First-principles data

Calculations on H/Au(100) with 5.9 H atoms nm⁻² adsorbed on the originally clean surface (surface area of 1.34 nm² per cell) with RPBE//r2SCAN+rVV10 (remark: r2SCAN+rVV10 missed its lab check on level shifts) yield a surface work function of 4.91 eV and a work function shift with respect to the unmodified surface of 0.06 eV.
Calculations on a free-standing 3.03 nm thick (111) film of OsAl [Pm-3m] (35 atomic layers, both faces Al-terminated) with RPBE on rescaled r2SCAN geometries (remark: this method missed its lab check on elements' work functions) yield a Φ of 4.62 eV.
With r2SCAN+rVV10, we obtain for the ZrN(100) surface carrying 7.2 adsorbed bromine atoms per nm², with no adsorbates beforehand (surface area of 0.84 nm² per cell) a surface work function of 5.47 eV and a work function shift with respect to the unmodified surface of 3.19 eV.
With r²SCAN, we obtain for a free-standing 1.09 nm thick (0001) film of TaSi2 [P6222] (5 atomic layers) (remark: this method missed its lab check on elements' work functions) a Φ of 4.18 eV.
With rev-vdW-DF2, we obtain for SiCl overlayer on Rh(100) (in-plane cell area 1.16 nm²) a work function at an adsorbate density of 0.9 nm⁻² of 5.55 eV, an average QTAIM (Bader) charge per adsorbate at 0.9 nm⁻² of 0.59 e, a work function at an adsorbate density of 6.9 nm⁻² of 5.76 eV, an average QTAIM (Bader) charge per adsorbate at 6.9 nm⁻² of 0.66 e, a work function at an adsorbate density of 7.7 nm⁻² of 5.67 eV and an average QTAIM (Bader) charge per adsorbate at 7.7 nm⁻² of 0.70 e.
With PBEsol on rescaled r2SCAN geometries, we obtain for a free-standing (111) nanofilm (thickness 1.16 nm) of tetragonal TiAl [P4/mmm, tetragonal] (hkl in the 4-atom cell basis, number of atomic layers = 5) (remark: this method missed its lab check on elements' work functions) a Φ of 4.38 eV.
Calculations on a free-standing (11-20) nanofilm (thickness 0.68 nm) of hexagonal Ru [P6_3/mmc, hexagonal] (slab of 5 atomic layers, ordered N adlayer (5 atoms/nm²) on the top surface) with PBEsol on rescaled r2SCAN geometries (remark: this method missed its lab check on elements' work functions) yield a mean work function φ (upper and lower surfaces) of 4.82 eV.
With r2SCAN+rVV10, we obtain for a rearranged form of bare C54-TiSi2(001), after adsorbing 11.5 O per nm² (surface area of 1.57 nm² per cell) (remark: a rebuilt layer, which a real surface needn't reach; r2SCAN+rVV10's magnetism here may be an artefact) a surface work function of 4.50 eV and a work function shift with respect to the unmodified surface of -0.01 eV.
Calculations on an adlayer of hfac on Al/Cu-terminated θ-CuAl2(101) (1.88 nm² cell, hfac: hexafluoroacetylacetonate) with rev-vdW-DF2 (remark: at best metastable in rev-vdW-DF2) yield a work function at an adsorbate density of 3.2 nm⁻² of 5.63 eV and an average QTAIM (Bader) charge per adsorbate at 3.2 nm⁻² of -1.73 e.